DFT results

PBEsol ΔSCF on r2SCAN+rVV10 geometries run on pristine RuAl(110), surface Ru atom (bonded to 6 Al and 4 Ru, and to N of the adsorbate; 0.2 Å above the adsorbate-free surface's top heavy atom) beside reacted SiH(NMe2)3 (split into C6H18N3Si (on Ru) and H (on Ru)), adsorbate coverage of 1.00 per nm² (remark: its lab check passed, but had no case like this; its calibration, in a metal, may not carry over; other products may be lower) finished: Fermi-referenced Ru 3d5/2 XPS binding energy calibrated to a single measured peak = 278.91 eV
RPBE run on (213̄2) twin boundary in hcp Zr (remark: not checked against measurements) finished: W_sep (work of separation) = 2.57 J m-2
HSE06 hybrid DFT run on w-aluminium nitride, He hopping between interstitial positions, path: the lowest for long-range travel along one line, charge 0 (remark: not checked against measurements) finished: minimum eigenvalue of ΔPij = Pij(saddle) − ⟨Pij(ground state)⟩, averaged over orientations, P being the elastic dipole tensor (positive for expansion) = -2.7 eV, intermediate principal component of the activation elastic dipole, saddle point minus orientation-averaged ground state (positive if it expands the crystal) = 5.8 eV, highest principal value of the activation elastic dipole tensor (saddle point minus orientation-averaged ground state, positive for expansion) = 5.8 eV
HSE06 hybrid DFT run on ZnInGaO₄ (IGZO) (space group R3m), Ir_Zn center, μi = μi(pure element) for every species (remark: a hybrid suits this metal reservoir poorly; not checked against measurements) finished: defect formation energy with EF halfway between the VBM and CBM = 3.06 eV, stable charge state q at midgap EF = 2 e, formation energy in the +3 charge state with the Fermi level at the valence band maximum = -1.35 eV, formation energy in the +2 charge state with the Fermi level at the valence band maximum = 0.02 eV, formation energy in the +1 charge state with the Fermi level at the valence band maximum = 1.98 eV